Computed values

formula, symmetry, method, remark, "energy of mixing ΔE_mix (reference states: SrO and SrTe, both in space group Fm-3m) [meV per atom]"
OSr4Te3, Pm-3m, LDA, doubtful: the cell and its end members may not have kept one structure, 384.3